DFT results

DD-r2SCAN gives a Ge dopant on a Hf site in HfZrO4 (hafnium zirconate) (space group Pc) (total spin moment of 0 μB in the 0 charge state and 1 μB in the -1 charge state) (remark: one charge is never the lowest (negative U)) an ε(0/-1) − Ev of 4.56 eV and an Ec − ε(0/-1) of 1.77 eV.